Computed values

crystal & space group & theory & remark & result \\
\hline
ordered Mg0.5Cd0.5Se & P3m1, #156 & PET-OMAD-S (machine-learned potential) & - & shear modulus (Hill average) 12.70 GPa; Young's modulus (Hill average) 34.98 GPa; elastic constant C11 65.47 GPa; elastic constant C12 42.02 GPa; elastic constant C13 34.58 GPa; elastic constant C33 73.25 GPa \\
Ir2N & Fm-3m, #225 & MACE-MPA-0 (machine-learned potential) & doubtful: the cell is unstable against strain in DFT & shear modulus (Hill average) 90.73 GPa; Young's modulus (Hill average) 250.2 GPa; elastic constant C11 730.8 GPa; elastic constant C12 151.7 GPa; elastic constant C44 30.42 GPa; Poisson's ratio (Hill average) 0.379 \\
MgCl2 (magnesium chloride) & Pnnm, #58 & GGA-PBEsol & - & shear modulus (Hill average) 22.47 GPa; Young's modulus (Hill average) 56.13 GPa; Poisson's ratio (Hill average) 0.249; longitudinal speed of sound in a polycrystal 5.210 km/s; transverse speed of sound in a polycrystal 3.011 km/s \\
PdCuSn2 & P-3m1, #164 & SevenNet-0 (machine-learned potential) & - & shear modulus (Hill average) 15.37 GPa; Young's modulus (Hill average) 43.61 GPa; elastic constant C11 100.0 GPa; elastic constant C12 89.05 GPa; elastic constant C13 73.67 GPa; elastic constant C33 136.8 GPa \\